When SrVO2 (R-3m) is calculated with hybrid DFT (HSE06) (remark: not the ground state), the heat of formation is -2.51 eV atom⁻¹.
We ran mBEEF on SnTaF6 (Fm-3m) (remark: doubtful: it includes the strain energy of another functional's geometry) and found that its heat of formation is -2.75 eV atom⁻¹.
When Pt3Te2Se4 (Cm) is calculated with BEEF-vdW, the heat of formation is -0.33 eV atom⁻¹.
When BaRaTe6 (P-4) is calculated with mBEEF, the heat of formation is -1.01 eV atom⁻¹.
We ran DFT (r2SCAN) on ordered Ge0.125Si0.875C (P-4m2) and found that its heat of formation is -0.27 eV atom⁻¹.
We ran DFT (r2SCAN) on ordered Mg0.875Zn0.125O (Pmmm) and found that its heat of formation is -2.86 eV atom⁻¹.
When ScPd2Al3 (P6/mmm) is calculated with DFT-PBEsol, the heat of formation is -0.78 eV atom⁻¹.
We ran PET-OMAD-S (machine-learned potential) on A15 Nb3Ir and found that its heat of formation is -0.41 eV atom⁻¹.
We ran DFT-PBEsol on CsB3S5 (P1) and found that its heat of formation is -0.68 eV atom⁻¹.
We ran vdW-DF3-opt2 on LaGe2Al2 (I4/mmm) and found that its heat of formation is -0.44 eV atom⁻¹.
We ran DFT (LDA) on TaRuNiZn (F-43m) and found that its heat of formation is -0.24 eV atom⁻¹.
We ran optB88-vdW on Mg3Sc2Ru (P4/mmm) (remark: doubtful: it includes the strain energy of another functional's geometry) and found that its heat of formation is -0.29 eV atom⁻¹.
When Mg2CdTeSe2 (Cc) is calculated with TM, the heat of formation is -0.88 eV atom⁻¹.
When ZrW2AlC2 (P6_3/mmc) is calculated with DFT (LDA) (remark: doubtful: it includes the strain energy of another functional's geometry), the heat of formation is -0.41 eV atom⁻¹.
When Ta4NbWC3 (P3m1) is calculated with MACE-MPA-0 (machine-learned potential), the heat of formation is -0.51 eV atom⁻¹.
When Rb4HI3 (Cmmm) is calculated with vdW-DF3-opt1 (remark: doubtful: it includes the strain energy of another functional's geometry), the heat of formation is -1.36 eV atom⁻¹.
When BaAuSn (P63/mmc) is calculated with r²SCAN+rVV10, the heat of formation is -0.77 eV atom⁻¹.
When TlCl (thallous chloride) (Cmcm) is calculated with r²SCAN+rVV10, the heat of formation is -1.19 eV atom⁻¹. Measurements on TlCl (cubic, Pm-3m) find a formation enthalpy of -204 kJ/mol, or -1.06 eV/atom (298 K).
We ran WC on ordered InGaGeTe1.5Se1.5 (Amm2) (remark: doubtful: it includes the strain energy of another functional's geometry) and found that its heat of formation is -0.28 eV atom⁻¹.
When Mg2BeS3 (Cc) is calculated with hybrid DFT (HSE06), the heat of formation is -1.40 eV atom⁻¹.
We ran DFT-PBEsol on SrCdSi (P6_3/mmc) and found that its heat of formation is -0.39 eV atom⁻¹.
We ran DFT (r2SCAN) on AgCu5 (Pmmm) and found that its heat of formation is 0.06 eV atom⁻¹.
When Ca2SbF (Pmmn) is calculated with DFT (r2SCAN), the heat of formation is -2.29 eV atom⁻¹.
When ordered In0.5Al0.25Ga0.25Te (P1) is calculated with DFT (r2SCAN), the heat of formation is -0.37 eV atom⁻¹.
When ordered Mg0.6Zn0.4S0.8Te0.2 (P1) is calculated with r²SCAN+D3(BJ)-ATM (remark: doubtful: it includes the strain energy of another functional's geometry), the heat of formation is -1.27 eV atom⁻¹.
We ran PET-OMAD-S (machine-learned potential) on KHf2N3 (P-3m1) and found that its heat of formation is -1.54 eV atom⁻¹.
When ordered BeZn0.5Cd0.5S2 (Pm) is calculated with vdW-DF-cx (remark: doubtful: it includes the strain energy of another functional's geometry), the heat of formation is -0.95 eV atom⁻¹.
When Sr3MgO (Pm-3m) is calculated with DFT (r2SCAN), the heat of formation is -1.15 eV atom⁻¹.
We ran TPSS on BaSrBr2I2 (Imma) (remark: doubtful: it includes the strain energy of another functional's geometry) and found that its heat of formation is -2.12 eV atom⁻¹.
When CaTe3 (Aea2) is calculated with DFT (LDA), the heat of formation is -0.68 eV atom⁻¹.
We ran PET-MAD-S 1.6+D3(BJ) (machine-learned potential) on Ag2ZrCl6 (R-3) and found that its heat of formation is -1.49 eV atom⁻¹.
When Zr4InB2Se (P-6m2) is calculated with SevenNet-0 (machine-learned potential), the heat of formation is -0.83 eV atom⁻¹.